Simulation summary

- triclinic C20H14F4O4 in #2: r2SCAN+rVV10 F 2p PDOS per atom integrated over occupied states 5.3, occupied F 2p band center relative to the valence band maximum -5.73 eV
- orthorhombic Co3Fe2Si in #65: DFT (r2SCAN) reflectance dip wavelength 570 nm, reflectivity at the dip 49 %